formula; system; method; result
gas-phase reaction MoI4 + SiH4 → MoHI3 + SiH3I; -; PBE0-D3(BJ); "magnitude of the transition state's imaginary frequency 238 cm-1; Si-H distance in the transition state (breaking bond) 1.619 Å; Mo-I distance in the transition state (breaking bond) 2.817 Å; Mo-H distance in the transition state (forming bond) 1.827 Å; I-Si distance in the transition state (forming bond) 2.925 Å"
the gas-phase reaction Ti(nBu)Cl3 → TiHCl3 + C4H8; C4H8: 1-butene; PBE0-D3(BJ); "magnitude of the transition state's imaginary frequency 95 cm-1; C-H distance in the transition state (breaking bond) 1.977 Å; Ti-C distance in the transition state (breaking bond) 2.479 Å; Ti-H distance in the transition state (forming bond) 1.664 Å"
gas-phase reaction Zr(NMe2)3(NEtMe) → Zr(NHMe)(NMe2)3 + C2H4; -; PBE0-D3(BJ); "magnitude of the transition state's imaginary frequency 997 cm-1; C-H distance in the transition state (breaking bond) 1.698 Å; N-C distance in the transition state (breaking bond) 1.537 Å; N-H distance in the transition state (forming bond) 1.153 Å"
gas-phase reaction SiMe2(NMe2)2 → SiHMe2(NMe2) + MeN=CH2; -; PBE0-D3(BJ); "magnitude of the transition state's imaginary frequency 613 cm-1; C-H distance in the transition state (breaking bond) 1.461 Å; Si-N distance in the transition state (breaking bond) 2.256 Å; Si-H distance in the transition state (forming bond) 1.662 Å"
gas-phase reaction GeH3(OiPr) → GeH3(OH) + propene; -; PBE0-D3(BJ); "magnitude of the transition state's imaginary frequency 1836 cm-1; C-H distance in the transition state (breaking bond) 1.349 Å; O-C distance in the transition state (breaking bond) 1.962 Å; O-H distance in the transition state (forming bond) 1.291 Å"
gas-phase reaction Sc(iPr-amd)3 + H2O → Sc(OH)(iPr-amd)2 + HiPr-amd; iPr-amd: N,N'-diisopropylacetamidinato; ωB97M-V; "magnitude of the transition state's imaginary frequency 150 cm-1; O-H distance in the transition state (breaking bond) 1.088 Å; Sc-N distance in the transition state (breaking bond) 2.919 Å; N-H distance in the transition state (forming bond) 1.428 Å; Sc-O distance in the transition state (forming bond) 2.203 Å"
the gas-phase reaction Sn(NEt2)2 → SnH(NEt2) + EtN=CHMe; -; PBE0-D3(BJ); "magnitude of the transition state's imaginary frequency 708 cm-1; C-H distance in the transition state (breaking bond) 1.722 Å; Sn-N distance in the transition state (breaking bond) 2.293 Å; Sn-H distance in the transition state (forming bond) 1.897 Å"
gas-phase reaction In(NiPr2)3 → InH(NiPr2)2 + iPrN=CMe2; -; PBE0-D3(BJ); "magnitude of the transition state's imaginary frequency 804 cm-1; C-H distance in the transition state (breaking bond) 1.642 Å; In-N distance in the transition state (breaking bond) 2.246 Å; In-H distance in the transition state (forming bond) 1.909 Å"
gas-phase reaction Zr(NMe2)4 → ZrH(NMe2)3 + MeN=CH2; -; PBE0-D3(BJ); "magnitude of the transition state's imaginary frequency 132 cm-1; C-H distance in the transition state (breaking bond) 2.177 Å; Zr-N distance in the transition state (breaking bond) 2.504 Å; Zr-H distance in the transition state (forming bond) 1.954 Å"
gas-phase reaction SnH3(OtBu) → SnH2 + tBuOH; -; PBE0-D3(BJ); "magnitude of the transition state's imaginary frequency 1399 cm-1; Sn-H distance in the transition state (breaking bond) 1.776 Å; Sn-O distance in the transition state (breaking bond) 2.143 Å; O-H distance in the transition state (forming bond) 1.471 Å"
gas-phase reaction Ge(NEtMe)4 + HF → GeF(NEtMe)3 + HNEtMe; -; PBE0-D3(BJ); "magnitude of the transition state's imaginary frequency 153 cm-1; F-H distance in the transition state (breaking bond) 1.433 Å; Ge-N distance in the transition state (breaking bond) 2.018 Å; N-H distance in the transition state (forming bond) 1.074 Å; Ge-F distance in the transition state (forming bond) 2.349 Å"
gas-phase reaction Hf(OiPr)4 + NH3 → Hf(NH2)(OiPr)3 + iPrOH; -; PBE0-D3(BJ); "magnitude of the transition state's imaginary frequency 386 cm-1; N-H distance in the transition state (breaking bond) 1.450 Å; Hf-O distance in the transition state (breaking bond) 2.258 Å; O-H distance in the transition state (forming bond) 1.091 Å; Hf-N distance in the transition state (forming bond) 2.224 Å"
gas-phase reaction Mo(O)Et4 → Mo(O)HEt3 + C2H4; -; ωB97M-V; "magnitude of the transition state's imaginary frequency 453 cm-1; C-H distance in the transition state (breaking bond) 1.709 Å; Mo-C distance in the transition state (breaking bond) 2.550 Å; Mo-H distance in the transition state (forming bond) 1.721 Å"
gas-phase reaction AlH(CH3)Cl → AlCl + CH4; -; PBE0-D3(BJ); "magnitude of the transition state's imaginary frequency 1459 cm-1; Al-C distance in the transition state (breaking bond) 2.177 Å; Al-H distance in the transition state (breaking bond) 1.57 Å; C-H distance in the transition state (forming bond) 1.728 Å"
gas-phase reaction SiBr3CH3 → SiBr2CH2 + HBr; -; PBE0-D3(BJ); "magnitude of the transition state's imaginary frequency 717 cm-1; C-H distance in the transition state (breaking bond) 1.421 Å; Si-Br distance in the transition state (breaking bond) 3.565 Å; Br-H distance in the transition state (forming bond) 1.687 Å"
gas-phase reaction AlH2(SiMe3) → AlH + SiHMe3; -; PBE0-D3(BJ); "magnitude of the transition state's imaginary frequency 415 cm-1; Al-H distance in the transition state (breaking bond) 1.758 Å; Al-Si distance in the transition state (breaking bond) 2.469 Å; Si-H distance in the transition state (forming bond) 1.861 Å"